Simulation summary

Calculations on the reaction Hf(NEtMe)4 → Hf(NEtMe)3* + NEtMe* (opening one of the surface's Si-Si bonds; Hf(NEtMe)4 = tetrakis(ethylmethylamido)hafnium) on Si(100)-(2×1) with two H per dimer, one on each dimer atom (1.18 nm² supercell) with ωB97M-V//r2SCAN+rVV10 (remark: r2SCAN+rVV10 missed its lab check on barriers; crowded by its periodic images) yield an activation energy from the adsorbed state of 1.25 eV and a ΔETS (vs. separated reactants) of 0.25 eV. Calculations on the etch step (*O)2(*S)SiF + H2O(g) → (*O)2SiF(OH) + *SH (H2O breaking the Si-S back bond; S in place of one of the site's O neighbours) on hydroxylated (101) face of α-cristobalite (SiO₂) bearing 4.9 Q³ silanols per nm² (1.63 nm² surface cell) with rev-vdW-DF2//r2SCAN+rVV10 (remark: r2SCAN+rVV10 missed its lab check on barriers) yield an activation barrier relative to the adsorbed reactants of 1.60 eV, a transition state energy ETS referenced to the free reactants of 1.02 eV and an energy barrier for the reverse reaction of 0.58 eV. With RPBE//r2SCAN+rVV10, we obtain for the reaction SiH2Cl* → SiHCl* + H* (decomposition of an adsorbed fragment; the group's H moves to a surface Ge atom that is three or more bonds from its site, and its Si atom bonds to a surface Ge atom that is three or more bonds from its site) at the two atoms of one dimer (Ge-SiH2Cl and Ge-Cl) on otherwise clean 1 ML Ge/Si(001)-(2×1) (2.36 nm² surface cell) (remark: r2SCAN+rVV10 missed its lab check on barriers; a lower path may exist; a state with two lone dangling bonds may have a lower, spin-polarized form) an activation barrier of 2.35 eV.